Computed values

Cs2BeF4 in Pnma by r2SCAN -> high-frequency dielectric constant 2.18, min ω<sub>opt</sub>(Γ) 42 1/cm, top of the phonon spectrum at Γ with the LO–TO correction applied 864 1/cm
CuZn2GaS4 in I-42m by r2SCAN -> high-frequency dielectric constant 6.30, min ω<sub>opt</sub>(Γ) 87 1/cm, top of the phonon spectrum at Γ with the LO–TO correction applied 379 1/cm, average frequency ω<sub>avg</sub> of the polar lattice vibrations 247 1/cm
orthorhombic ordered Na<sub>0.2</sub>Li<sub>0.8</sub>I in Cmc2<sub>1</sub>, orthorhombic by r2SCAN -> high-frequency dielectric constant 2.96
orthorhombic B6 C1 Li1 in Amm2, orthorhombic by r2SCAN -> high-frequency dielectric constant 7.10, min ω<sub>opt</sub>(Γ) 265 1/cm, top of the phonon spectrum at Γ with the LO–TO correction applied 1501 1/cm